Sc-substituted Pbca ZrO2 (antipolar orthorhombic), Sc/(all cations) = 6.25%, compensating O vacancy site fraction = 1.56%, clamped to the polar phase's (001) plane at -3% biaxial strain, in its own lowest orientation, one quasi-random Zr30Sc2O63 cell by r²SCAN (remark: not checked against measurements) => pseudocubic lattice parameter, shortest axis 4.919 Å, b_pc (a_pc ≤ b_pc ≤ c_pc) 5.118 Å, longest pseudocubic lattice parameter 5.311 Å
monoclinic (P21/c) HfO2 with Ti on 3.12% of the cation sites, stress-free, one quasi-random Hf31TiO64 cell by r²SCAN+rVV10 (remark: not checked against measurements) => pseudocubic lattice parameter, shortest axis 5.081 Å, b_pc (a_pc ≤ b_pc ≤ c_pc) 5.175 Å, longest pseudocubic lattice parameter 5.256 Å
ZrO2:Sc,Ta (12.5 and 12.5 cat%, respectively) in the monoclinic P21/c phase, stress-free, one quasi-random Zr24Sc4Ta4O64 cell by r²SCAN+rVV10 (remark: not checked against measurements) => pseudocubic lattice parameter, shortest axis 5.095 Å, b_pc (a_pc ≤ b_pc ≤ c_pc) 5.199 Å, longest pseudocubic lattice parameter 5.259 Å
tetragonal HfO2 (P42/nmc) whose cation sites are 6.25% La and 6.25% Gd and whose O sites are 3.12% vacant for charge compensation, stress-free, one quasi-random Hf28La2Gd2O62 cell by PBEsol (remark: not checked against measurements; the tetragonal cell is distorted, and is tetragonal only on average) => pseudocubic lattice parameter, shortest axis 5.108 Å, b_pc (a_pc ≤ b_pc ≤ c_pc) 5.112 Å, longest pseudocubic lattice parameter 5.177 Å